Simulation summary

short-circuited Rh/PbZr<sub>0.5</sub>Ti<sub>0.5</sub>O<sub>3</sub>/Rh heterostructure (tetragonal P4mm film, all layers (001)-oriented), 16 cation planes thick, ending in (Zr,Ti)O2 below and PbO above, ordered alloy, fcc Rh strained to fit the film, single domain, polarized toward the top interface, planes counted from the interface that the polarization points away from by r²SCAN+rVV10 (remark: not checked against measurements; the electrode is strained by up to 6.0%) -> mean cation Bader charge in cation plane 13 2.46 e, mean cation Bader charge in cation plane 14 1.40 e, mean cation Bader charge in cation plane 15 2.46 e, mean cation Bader charge in cation plane 16 0.95 e